MACE-MPA-0 (machine-learned potential) predicts that CsCl-type TiFe has a B_0 of 175 GPa.